Calculated properties

| compound | symmetry | functional | remark | result |
|---|---|---|---|---|
| Ba2RuSnO6 | P4/mmm | PBEsol | doubtful: it includes the strain energy of another functional's geometry | ΔH_f -2.08 eV atom⁻¹ |
| In2GaAlSe6 | R3 | MS2 | doubtful: the gap is so narrow that the bands may be crossed or inverted | theoretical energy gap 0.13 eV |